{"formula": "InGa2Al2N5", "sg": "R3m", "xc": "PET-OMat-S (machine-learned potential)", "Hill-averaged shear modulus GH [GPa]": 95.45, "modulus of elasticity (Hill average) [GPa]": 239.4, "c11 [GPa]": 307.0, "c12 [GPa]": 92.52, "c13 [GPa]": 73.86, "c33 [GPa]": 366.4}
{"formula": "Zr2C", "sg": "P-3m1", "xc": "DFT (PBEsol)", "cell volume per atom [Å³ per atom]": 16.9}
{"formula": "Ga4PAs2Sb", "sg": "R3m", "xc": "MS0", "cell volume per atom [Å³ per atom]": 23.8}
{"formula": "LiCuS", "sg": "P6_3/mmc", "xc": "DFT (LDA)", "cell volume per atom [Å³ per atom]": 13.8}